Ti(CH3)Cl3 at Al-terminated TiAl(110) (γ phase) precovered by 19.0 Ti per nm², 1.37 nm² cell; rev-vdW-DF2 (remark: the surface itself rearranges; the layer rearranges into a lower form than its reference; an adsorbed state may be short-lived; it may split as it lands); longest Ti-Cl bond length in the adsorbate: 2.75 Å